1. NH3 adlayer on Si-terminated MnP-type RhSi(011) (b < a < c), A = 1.58 nm²: r²SCAN+rVV10//rev-vdW-DF2 (remark: not checked against measurements; at best metastable in rev-vdW-DF2) average chemisorption or physisorption energy per adsorbate at 5.1 per nm², negative if bound -0.77 eV
2. adlayer of iPr-dad on Ni/Si-terminated NiSi(111), 1.54 nm² cell, iPr-dad: 1,4-diisopropyl-1,4-diazabutadiene: rev-vdW-DF2 (remark: not checked against measurements; the surface itself rearranges; a forced packing, past saturation) average chemisorption or physisorption energy per adsorbate at 3.2 per nm², negative if bound 0.03 eV
3. CO overlayer on δ-Ni2Si(100) with Ni termination (Miller indices for b < a < c), A = 1.05 nm²: r²SCAN+rVV10//rev-vdW-DF2 (remark: not checked against measurements) average chemisorption or physisorption energy per adsorbate at 11.5 per nm², negative if bound -1.28 eV
4. AlCl adlayer on the Ir(111) surface, A = 1.03 nm²: optB88-vdW//rev-vdW-DF2 (remark: not checked against measurements) average chemisorption or physisorption energy per adsorbate at 1.0 per nm², negative if bound -3.51 eV, average chemisorption or physisorption energy per adsorbate at 7.8 per nm², negative if bound -3.64 eV, average chemisorption or physisorption energy per adsorbate at 8.7 per nm², negative if bound -3.46 eV, average chemisorption or physisorption energy per adsorbate at 9.7 per nm², negative if bound -3.33 eV, average chemisorption or physisorption energy per adsorbate at 10.7 per nm², negative if bound -3.14 eV
5. adlayer of iPr-dad on Co/Si-terminated CoSi2(110), 1.62 nm² cell, iPr-dad: 1,4-diisopropyl-1,4-diazabutadiene: RPBE//rev-vdW-DF2 (remark: not checked against measurements; a forced packing, past saturation) average chemisorption or physisorption energy per adsorbate at 3.1 per nm², negative if bound 2.24 eV
6. adlayer of dmbd on Ru(0001), 1.59 nm² cell, dmbd: 2,3-dimethylbutadiene: rev-vdW-DF2 (remark: not checked against measurements; a forced packing, past saturation; lies above a mixture of thinner and denser layers in rev-vdW-DF2) average chemisorption or physisorption energy per adsorbate at 3.1 per nm², negative if bound -1.56 eV
7. overlayer of NO on Al-terminated Al3Ta(110), A = 1.4 nm²: rev-vdW-DF2 (remark: not checked against measurements) average chemisorption or physisorption energy per adsorbate at 0.7 per nm², negative if bound -2.57 eV
8. CH2CHCHCH2 adlayer on the Rh(111) surface, A = 1.01 nm²: optB88-vdW//rev-vdW-DF2 average chemisorption or physisorption energy per adsorbate at 1.0 per nm², negative if bound -2.23 eV, average chemisorption or physisorption energy per adsorbate at 2.0 per nm², negative if bound -2.15 eV, average chemisorption or physisorption energy per adsorbate at 3.0 per nm², negative if bound -2.11 eV, average chemisorption or physisorption energy per adsorbate at 4.0 per nm², negative if bound -1.61 eV
9. an adlayer of CO on Mo/N-terminated β-Mo2N(001), 1.08 nm² cell: r²SCAN+rVV10//rev-vdW-DF2 (remark: not checked against measurements; the surface itself rearranges; at best metastable in rev-vdW-DF2) average chemisorption or physisorption energy per adsorbate at 14.8 per nm², negative if bound -1.23 eV
10. C6H6 on CsCl-type RuSi(110) with mixed Ru/Si termination, A = 0.97 nm²: RPBE//rev-vdW-DF2 (remark: not checked against measurements; at best metastable in rev-vdW-DF2; a forced packing, past saturation) average chemisorption or physisorption energy per adsorbate at 3.1 per nm², negative if bound 1.64 eV, average chemisorption or physisorption energy per adsorbate at 4.1 per nm², negative if bound 2.65 eV
11. an adlayer of AlF on Al/Co-terminated CoAl(110), 0.91 nm² cell: optB88-vdW//rev-vdW-DF2 (remark: not checked against measurements; the surface itself rearranges) average chemisorption or physisorption energy per adsorbate at 15.4 per nm², negative if bound -1.89 eV
12. PF3-covered Si-terminated tetragonal MoSi2(112), A = 1.24 nm²: r²SCAN+rVV10//rev-vdW-DF2 (remark: not checked against measurements) average chemisorption or physisorption energy per adsorbate at 0.8 per nm², negative if bound -0.60 eV, average chemisorption or physisorption energy per adsorbate at 1.6 per nm², negative if bound -0.60 eV, average chemisorption or physisorption energy per adsorbate at 2.4 per nm², negative if bound -0.57 eV, average chemisorption or physisorption energy per adsorbate at 3.2 per nm², negative if bound -0.58 eV, average chemisorption or physisorption energy per adsorbate at 4.0 per nm², negative if bound -0.60 eV